Computed values

According to HSE03, AlB₄N₅ (space group R3m) has a calculated smallest direct gap of 5.261 eV.
According to LDA, InAl₃SbAs₃ (space group Pm) (using the InGa₃SbAs₃ cell parameters) has a calculated smallest direct gap of 0.546 eV.
According to HSE06, NaGaO₂ (space group I4̄2d) (-2% equibiaxial strain in (100)) has a calculated smallest direct gap of 4.566 eV.
According to HSE06, Cd₃Zn₂SeSTe₃ (space group Cm) has a calculated smallest direct gap of 1.426 eV.